Computed values

| compound | space group | case | theory | calculated width of the largest electronic gap close to E<sub>F</sub> [eV] | calculated energy gap between occupied and unoccupied states [eV] | measured |
|---|---|---|---|---|---|---|
| trigonal Ba5 O15 Ta4 | P-3m1 | Sc<sub>Ba</sub> defect (site 1 of 3), 1 in 5 | HSE06 | 4.413 | 0.000 | undoped Ba5 O15 Ta4 (layered perovskite type, P-3m1): band gap = 3.9 eV (powder) |
| Hf2S3Se | P3m1 | neutral S-on-Se antisite, 24-atom cell | GW (G₀W₀@PBEsol) | 1.612 | 1.612 | - |
| hexagonal Mg1 S1 | P6<sub>3</sub>mc | - | r²SCAN+rVV10 | 4.087 | 4.087 | - |
| rhombohedral Al3 As5 In3 P1 | R3 | Al<sub>i</sub><sup>0</sup> defect, 24-atom cell | r2SCAN | 0.558 | 0.000 | - |